DFT results

We ran rigid-ion Morse (force field) on ordered Mg2Sn0.5Ge0.5O4 [#216] and found that its bulk modulus is 152 GPa.

When AuInS2 [#84] is calculated with MACE-MPA-0 (machine-learned potential), the bulk modulus is 9 GPa.

When ZrIrGa5 [P4/mmm] is calculated with HSE06, the bulk modulus is 123 GPa.

When LaPdMnGe2 [#119] is calculated with HSE06, the bulk modulus is 97 GPa.

When Zr2ZnAl [#65] is calculated with PET-OMAD-S (machine-learned potential), the bulk modulus is 102 GPa.

When Ba2Ag6SnPb [#38] is calculated with GGA-PBEsol, the bulk modulus is 54 GPa.

We ran GGA-PBEsol on Ba2PtO4 [#65] and found that its bulk modulus is 91 GPa.

When ordered Zn0.75Cd0.25S0.25Se0.5Te0.25 [#1] is calculated with r²SCAN, the bulk modulus is 60 GPa.

We ran MACE-MPA-0 (machine-learned potential) on Ta5Pd2 [#139] and found that its bulk modulus is 198 GPa.

We ran GGA-PBEsol on ordered Ag2SnSe0.5S1.5Te [#1] and found that its bulk modulus is 52 GPa.

When YAgSSe [Cmm2] is calculated with GGA-PBEsol, the bulk modulus is 64 GPa.

We ran GGA-PBEsol on La2N [#123] and found that its bulk modulus is 79 GPa.